Calculated properties

compound	system	method	remark	result
Lu,Ta-codoped polar orthorhombic ZrO2 (Pca2₁) with 6.25% Lu and 6.25% Ta on the cation sites	0 GPa, one Zr28Lu2Ta2O64 quasirandom supercell, lowest of the unconstrained ferroelectric switching paths found, 32 formula units	r²SCAN	not checked against measurements; its saddle is one of uniform reversal	activation barrier for ferroelectric switching 35.4 meV per formula unit
AlHF* → AlH* + F* on Al/Ir-terminated IrAl(110)	-	optB88-vdW//rev-vdW-DF2	the same calculation in rev-vdW-DF2 missed its lab check; a bond is so stretched that an adsorbate may be little more than its pieces	barrier height from the adsorbed reactant to the transition state 1.50 eV